Simulation summary

Formula & Space group & System & Functional & Remark & Surface energy [J/m²] \\
\hline
Ag$_3$As$_2$O$_7$ & No. 15 & (111)-oriented surface & r2SCAN & perhaps lowered by a distortion & 0.47 \\